MnRhNiAl (space group Pmmm) / DFT-PBEsol / electronic density of states near the Fermi level (within about 0.2 eV): 0.390 states/eV per atom / average v$_F$: 4.593 10⁵ m/s / spin polarization near the Fermi level: 9.48 % / highest spin magnetic moment among all atomic sites: 3.475 μB / MAE (positive for easy axis): -0.092 meV atom⁻¹ / magnetocrystalline anisotropy constant K (K > 0 for an easy axis): -1.165 MJ/m³
U$_2$N$_2$Te (space group P$\bar{3}$m1, #164) / DFT (r2SCAN) / electronic density of states near the Fermi level (within about 0.2 eV): 0.832 states/eV per atom / spin polarization near the Fermi level: 99.98 % / highest spin magnetic moment among all atomic sites: 1.612 μB